{"formula": "H interstitial in amorphous In-Si-Zn-O (In:Si:Zn = 3:1:2)", "case": "145-atom sample no. 4", "xc": "HSE06 + transition-state theory with r2SCAN prefactors", "remark": "a learned potential made the glass; the activation energy is too high, to judge by measurements on In-Ga-Zn oxides", "activation energy of the defect's diffusivity (charge +1, 100 to 400 °C) [eV]": 1.13, "log10 of the diffusivity's Arrhenius prefactor in cm²/s (charge +1, 100 to 400 °C)": -1.4}
{"formula": "interstitial H in amorphous Ga-Zn oxide (Ga:Zn = 1:5)", "case": "150-atom sample no. 2", "xc": "r2SCAN + transition-state theory", "remark": "a learned potential made the glass; the activation energy is too high, to judge by measurements", "activation energy of the defect's diffusivity (charge +1, 100 to 400 °C) [eV]": 1.53, "log10 of the diffusivity's Arrhenius prefactor in cm²/s (charge +1, 100 to 400 °C)": -0.7}
{"formula": "an O vacancy in amorphous In-Ga-Zn oxide (In:Ga:Zn = 2:1:2)", "case": "161-atom sample no. 1", "xc": "HISS + transition-state theory with r2SCAN prefactors", "remark": "a learned potential made the glass; not checked against measurements; corrected for the glass's own relaxation", "activation energy of the defect's diffusivity (charge +2, 100 to 400 °C) [eV]": 1.79, "log10 of the diffusivity's Arrhenius prefactor in cm²/s (charge +2, 100 to 400 °C)": 0.4}
{"formula": "a-SnO₂:H_i", "case": "156-atom sample no. 4", "xc": "HSE06 (relaxed in HSE06) + transition-state theory with r2SCAN prefactors", "remark": "a learned potential made the glass; the activation energy is too high, to judge by measurements on In-Ga-Zn oxides", "activation energy of the defect's diffusivity (charge +1, 100 to 400 °C) [eV]": 1.21, "log10 of the diffusivity's Arrhenius prefactor in cm²/s (charge +1, 100 to 400 °C)": -1.8}
{"formula": "interstitial H in amorphous Sn-Zn-O with an Sn/Zn atomic ratio of 1/1", "case": "155-atom sample no. 1", "xc": "HSE06 + transition-state theory with r2SCAN prefactors", "remark": "a learned potential made the glass; the activation energy is too high, to judge by measurements on In-Ga-Zn oxides", "activation energy of the defect's diffusivity (charge +1, 100 to 400 °C) [eV]": 1.42, "log10 of the diffusivity's Arrhenius prefactor in cm²/s (charge +1, 100 to 400 °C)": -0.9}
{"formula": "V_O defect in amorphous In-Ga-Zn oxide, In/Ga/Zn = 5/1/3", "case": "168-atom sample no. 2", "xc": "HISS + transition-state theory with r2SCAN prefactors", "remark": "a learned potential made the glass; not checked against measurements; corrected for the glass's own relaxation", "activation energy of the defect's diffusivity (charge +2, 100 to 400 °C) [eV]": 1.91, "log10 of the diffusivity's Arrhenius prefactor in cm²/s (charge +2, 100 to 400 °C)": 1.4}
{"formula": "interstitial H in amorphous In-W-O with an In/W atomic ratio of 14/1", "case": "156-atom sample no. 2", "xc": "HSE06 + transition-state theory with r2SCAN prefactors", "remark": "a learned potential made the glass; the activation energy is too high, to judge by measurements on In-Ga-Zn oxides", "activation energy of the defect's diffusivity (charge +1, 100 to 400 °C) [eV]": 1.00, "log10 of the diffusivity's Arrhenius prefactor in cm²/s (charge +1, 100 to 400 °C)": -1.2}
{"formula": "H interstitial in amorphous In-Sn-Zn-O (In:Sn:Zn = 4:1:1)", "case": "150-atom sample no. 1", "xc": "DD-PBE0 + transition-state theory with r2SCAN prefactors", "remark": "a learned potential made the glass; the activation energy is too high, to judge by measurements on In-Ga-Zn oxides", "activation energy of the defect's diffusivity (charge +1, 100 to 400 °C) [eV]": 1.11, "log10 of the diffusivity's Arrhenius prefactor in cm²/s (charge +1, 100 to 400 °C)": -1.2}